According to r2SCAN meta-GGA, HfMoN2 in P-3m1 has a lattice parameter a of 2.959 Å, a lattice constant c of 5.751 Å, a crystal density of 11.52 g/cm³, a mean nearest-neighbor separation of 2.229 Å, a smallest first-neighbour distance of hafnium of 2.240 Å and a distance from Hf to its farthest first-shell neighbor of 2.240 Å. At the HSE06 hybrid DFT level, In3GaAs3Sb in Amm2 (remark: doubtful: the step to a band edge, which was taken from another method's bands, may not hold here) shows a computed bandgap energy of 0.0 eV. At the MEAM (force field) level, MnNi in P-6m2 (remark: not the ground state) shows a softest optical mode frequency at q = 0 (negative if unstable) of 136.3 cm-1. According to DFT (PBE), SnGeSi in Imm2 (remark: doubtful) has a DOS within ~0.2 eV of EF of 0.092 states/eV per atom. According to GFN1-xTB (tight binding), Al4PAs3 in Pm has an average volume per atom of 22 Å³/atom. According to r2SCAN meta-GGA, rocksalt SrS (at 3 gigapascals) has a me* of 0.40 m_0. According to DFT-LDA, Ge8SiC in Imm2 (shear strain of +3.38% between the [100] and [010] directions) (remark: doubtful) has a DOS within ~0.2 eV of EF of 0.105 states/eV per atom. At the DFT (PBE) level, orthorhombic NiSi in Pnma (shear strain of +2.25% between the [100] and [010] directions) shows a mean nearest-neighbor separation of 2.287 Å, a smallest first-neighbour distance of silicon of 2.287 Å and a distance from Si to its farthest first-shell neighbor of 2.696 Å. At the rigid-ion Morse (force field) level, ZrTiO4 in I-4m2 (+3% uniaxial deformation along [001], cell otherwise fixed) shows a softest optical mode frequency at q = 0 (negative if unstable) of 205.0 cm-1. According to r2SCAN meta-GGA, HfZrN2 in Pmma has a DOS within ~0.2 eV of EF of 0.261 states/eV per atom. At the bond-order (force field) level, CdZnTe2 in R3m (-1% strain applied along the [11-20] axis) shows an energy relative to the unstrained structure of 0.291 meV atom⁻¹ and a stress along the uniaxial loading direction (positive for tension) of -0.378 GPa. According to DFT (PBEsol), WSiC2 in Cm (+0.5% strain applied along the [100] axis) (remark: doubtful: the average over energy may be far from the value at the Fermi level itself, and can even change the other way) has a DOS within ~0.4 eV of EF of 0.342 states/eV per atom.